We ran HSE06-D3//r²SCAN+rVV10 on F2 adsorbed on a free monolayer of MoS2 (coverage 0.72 per nm², reacted: split into 2 × F (on S), 1 F-F bond opened) (remark: not checked against measurements; other products may be lower) and found that its reactive chemisorption energy, gas-phase reference (negative = exothermic) is -1.69 eV.
When a surface Ru atom (bonded to 9 Ru, and to C of the adsorbate; level with the adsorbate-free surface's top heavy atom; one of 4 alike) beside reacted Pt(MeCp)Me3 (split into C2H6Pt (on Ru), C6H7 (on Ru) and CH3 (on Ru)) on bare Ru(0001) surface (0.99 nm⁻² coverage) is calculated with r²SCAN ΔSCF on r²SCAN+rVV10 geometries (remark: its lab check passed, but had no case like this; other products may be lower), the Ru 3d5/2 core-level binding energy (CLBE, Fermi-level reference, aligned to one measured peak) is 279.71 eV, the Ru 3d5/2 core-level shift with respect to the substrate line is -0.28 eV, the Ru 3d5/2 initial-state shift vs. the substrate line is -0.23 eV and the final-state contribution to the Ru 3d5/2 core-level shift relative to the substrate peak is -0.05 eV.
We ran HSE06 on r²SCAN+rVV10 geometries on SrHfO3 (perovskite) (epitaxial (110) film, in-plane biaxial strain of +2%, orthorhombic Pnma) (remark: not checked against measurements) and found that its calculated energy gap is 5.64 eV.
When the recoil ejection of F from the surface of Si0.5Ge0.5(100)-(2×1), with one H on each dimer atom, then modified (H replaced by F: 0.8 per nm²) (momentum imparted along the outward normal to F lying 0.06 Å below the uppermost atom and held to the surface by 1 F-Si bond, 1.22 nm² surface cell at 0 K) is calculated with r2SCAN (remark: not checked against measurements), the unrelaxed binding energy of F (cost of removal as a neutral atom, all atoms fixed) is 5.82 eV.